Q: What does r2SCAN give for ordered Cu2In0.5Ga0.5 [C2/m, monoclinic]?
A: The bulk resistivity times mean free path along the axis where the product is largest is 13.0 ×10⁻¹⁶ Ω m².

Task: estimate the r2SCAN result for Sc4Mg3Al [R-3m, rhombohedral].
Answer: bulk resistivity times mean free path along the axis where the product is largest 18.9 ×10⁻¹⁶ Ω m²